Simulation summary

| formula | case | functional | remark | result |
|---|---|---|---|---|
| methylated amorphous SiO2 (a model of SiOCH), with 2.8 Si-CH3 and 1.4 OH per nm² | reaction O-H* + IMe → O* and (IMe·H)* (IMe = 1,3-dimethylimidazol-2-ylidene), 1.45 nm² cell | HSE06-D3(BJ)//r2SCAN+rVV10 | r2SCAN+rVV10 missed its lab check on barriers; one patch of a glass that a learned potential made; the slab may have a lower form | barrier height measured from the adsorbed state 0.01 eV; energy of the transition state with respect to the separated reactants -1.30 eV |
| hydroxylated α-Al2O3(1-102), with 4.1 terminal OH and 4.1 bridging OH per nm² | - | HSE06//r2SCAN+rVV10 | a thin slab's edges, which may be those of its other face | E_VBM − E_vac -7.36 eV |
| the gas-phase dissociative electron attachment e⁻ + Mo(NtBu)2Cl → Mo(NtBu)2⁻ + Cl | - | ωB97M-V//ωB97X-D3(BJ) | not checked against measurements | 0 K thermochemical threshold energy 3.36 eV |
| the gas-phase dissociation IrO2(OH)2⁺ → IrO2(OH) + OH⁺ | - | ωB97M-V//ωB97X-D3(BJ) | not checked against measurements; unsure, as CCSD(T) disagrees | D(0 K) 5.02 eV |
| CH3CH(CH2)CH3(ads) on CoAl(110) with Al/Co termination | - | r2SCAN+rVV10//rev-vdW-DF2 | the same calculation in rev-vdW-DF2 missed its lab check; the slab's lower magnetic state isn't used | E_f (vs. CH4(g), H2(g)) 2.10 eV |
| gas-phase dissociative ionization e⁻ + Ti(OEt)3 → Ti(OEt)2 + OEt⁺ (rearranged) + 2 e⁻ | - | B2GP-PLYP-D3(BJ)//ωB97X-D3(BJ) | not checked against measurements | 0 K thermochemical threshold energy 10.94 eV |
| reaction of [Sb(HO2)(OH)5]⁻ with H2O2 in water to give [Sb(HO2)2(OH)4]⁻ and H2O | ligand, in any protonation state: peroxide | ωB97M-V/C-PCM//B3LYP-D4 with no outer waters | not checked against measurements, and ωB97M-V/SMD's mean absolute error on binding constants is 8.1 log units | logarithm of the equilibrium constant (log_10 K) at 25 °C -0.8 |
| the reaction CH2ICHO* → CH2ICH* + O* on Ru(0001) | - | rev-vdW-DF2 | this method missed its lab check; further bonds break past the saddle | barrier height from the adsorbed reactant to the transition state 1.53 eV; saddle-point energy with respect to the gaseous reactant -0.62 eV |